DFT results

Task: estimate the r²SCAN result for W (Im-3m).
Answer: electronic density of states near the Fermi level (within about 0.2 eV) 0.394 states/eV per atom and mean carrier speed at the Fermi energy 8.687 10⁵ m/s

Q: What does PBE+D3(BJ) give for an ultrathin sheet of NbWSe4 (No. 59) (2-layer slab)?
A: The electronic density of states near the Fermi level (within about 0.2 eV) is 0.549 states/eV per atom.

Q: What does PBE give for ScTaGe4 (No. 22)?
A: The electronic density of states near the Fermi level (within about 0.2 eV) is 0.352 states/eV per atom.

Task: estimate the r²SCAN result for IrCoGeSi (No. 4) (remark: doubtful).
Answer: electronic density of states near the Fermi level (within about 0.2 eV) 0.224 states/eV per atom

Q: What does PBE give for the (10-10) surface of TaNbC2 (R-3m) (3.7 Å film)?
A: The electronic density of states near the Fermi level (within about 0.2 eV) is 0.488 states/eV per atom.

Q: What does PBEsol give for the (100) ordered PdSn0.5Ge0.5 surface (No. 31) (film 7.1 angstroms in thickness) (remark: doubtful)?
A: The electronic density of states near the Fermi level (within about 0.2 eV) is 0.414 states/eV per atom.

Q: What does PBE give for a (100) film of NiSi (about 8 Å thick, with Ge for the outermost Si)?
A: The electronic density of states near the Fermi level (within about 0.2 eV) is 0.553 states/eV per atom.

Task: estimate the r2SCAN+rVV10 result for the (110) CoRu surface (No. 123) (film 10.8 angstroms in thickness).
Answer: electronic density of states near the Fermi level (within about 0.2 eV) 1.164 states/eV per atom, spin polarization near the Fermi level -4.57 % and highest spin magnetic moment among all atomic sites 1.860 μ_B

Q: What does PBE give for the (010) ordered W0.5Mo0.5 surface (No. 67) (film 8.9 angstroms in thickness)?
A: The electronic density of states near the Fermi level (within about 0.2 eV) is 0.798 states/eV per atom.

Task: estimate the PBE result for the (001) ordered Hf0.2Ti0.8N surface (No. 71) (film 7.6 angstroms in thickness).
Answer: electronic density of states near the Fermi level (within about 0.2 eV) 0.543 states/eV per atom

Q: What does MS2 give for the (11-20) Ta2CAl surface (No. 166) (film 6.2 angstroms in thickness)?
A: The electronic density of states near the Fermi level (within about 0.2 eV) is 0.514 states/eV per atom.

Task: estimate the PBE result for the (001) Li4RhH4 surface (No. 87) (film 8.0 angstroms in thickness).
Answer: electronic density of states near the Fermi level (within about 0.2 eV) 0.178 states/eV per atom

Task: estimate the PW91 result for InAu2Bi (P-6m2).
Answer: electronic density of states near the Fermi level (within about 0.2 eV) 0.348 states/eV per atom and mean carrier speed at the Fermi energy 10.31 10⁵ m/s

Task: estimate the LDA result for YSn3 (No. 221) (remark: doubtful).
Answer: electronic density of states near the Fermi level (within about 0.2 eV) 0.476 states/eV per atom

Task: estimate the AM05 result for HfN (No. 194).
Answer: electronic density of states near the Fermi level (within about 0.2 eV) 0.261 states/eV per atom and mean carrier speed at the Fermi energy 6.664 10⁵ m/s

Q: What does PW91 give for ordered PtS0.5SeTe0.5 (No. 156)?
A: The electronic density of states near the Fermi level (within about 0.2 eV) is 0.316 states/eV per atom.

Task: estimate the PBEsol result for the (0001) surface of Cu2HfP2 (P-3m1) (18.3 Å film).
Answer: electronic density of states near the Fermi level (within about 0.2 eV) 0.150 states/eV per atom

Q: What does rVV10 give for the (010) ordered Zr0.5Ti0.5Si2 surface (No. 38) (film 7.2 angstroms in thickness)?
A: The electronic density of states near the Fermi level (within about 0.2 eV) is 0.676 states/eV per atom.

Task: estimate the PBEsol result for the (100) ordered ZrSi0.5Ge0.5 surface (No. 31) (film 9.6 angstroms in thickness).
Answer: electronic density of states near the Fermi level (within about 0.2 eV) 0.390 states/eV per atom

Task: estimate the PBEsol+D3(BJ) result for the (110) surface of beta-brass (CuZn) (Pm-3m) (18.8 Å film).
Answer: electronic density of states near the Fermi level (within about 0.2 eV) 0.272 states/eV per atom

Task: estimate the PBE result for Zr2TiN3 (No. 139).
Answer: electronic density of states near the Fermi level (within about 0.2 eV) 0.377 states/eV per atom

Task: estimate the WC result for the (001) PtSn4 surface (No. 68) (film 9.8 angstroms in thickness).
Answer: electronic density of states near the Fermi level (within about 0.2 eV) 0.571 states/eV per atom

Q: What does rSCAN give for LiAg2 (No. 164)?
A: The electronic density of states near the Fermi level (within about 0.2 eV) is 0.276 states/eV per atom and the mean carrier speed at the Fermi energy is 11.50 10⁵ m/s.

Task: estimate the PBE result for the (010) ordered Hf0.5Ti0.5Si surface (No. 11) (film 3.7 angstroms in thickness).
Answer: electronic density of states near the Fermi level (within about 0.2 eV) 0.716 states/eV per atom

Task: estimate the rVV10 result for the (001) Pd surface (No. 225) (film 9.8 angstroms in thickness).
Answer: electronic density of states near the Fermi level (within about 0.2 eV) 2.066 states/eV per atom

Task: estimate the rev-vdW-DF2 result for TaNbN (No. 156).
Answer: electronic density of states near the Fermi level (within about 0.2 eV) 0.376 states/eV per atom and mean carrier speed at the Fermi energy 6.495 10⁵ m/s

Q: What does LDA give for the (110) D03-ordered Fe3Al surface (film 8.1 angstroms in thickness)?
A: The electronic density of states near the Fermi level (within about 0.2 eV) is 1.022 states/eV per atom, the spin polarization near the Fermi level is -45.13 % and the highest spin magnetic moment among all atomic sites is 2.354 μ_B.

Task: estimate the PBE result for the (0001) NbMo2 surface (No. 164) (film 11.2 angstroms in thickness).
Answer: electronic density of states near the Fermi level (within about 0.2 eV) 0.903 states/eV per atom

Task: estimate the PBE result for the (10-10) HfZr2CN2 surface (No. 164) (film 5.6 angstroms in thickness).
Answer: electronic density of states near the Fermi level (within about 0.2 eV) 0.562 states/eV per atom

Task: estimate the PBE result for ordered InP0.5Sb0.5 (No. 160) (remark: doubtful).
Answer: electronic density of states near the Fermi level (within about 0.2 eV) 0.046 states/eV per atom

Task: estimate the PBE result for the (001) surface of SnSTe (F-43m) (5.6 Å film).
Answer: electronic density of states near the Fermi level (within about 0.2 eV) 0.381 states/eV per atom

Task: estimate the r²SCAN result for IrPtAu2 (No. 187).
Answer: electronic density of states near the Fermi level (within about 0.2 eV) 1.150 states/eV per atom